r2SCAN+rVV10 predicts that LiCdAsS4 (I-4) has a volume of 23.9 Å³ per atom.
r²SCAN gives Y2Ir2Ga3 (C2/m) a volume of 18.8 Å³ per atom.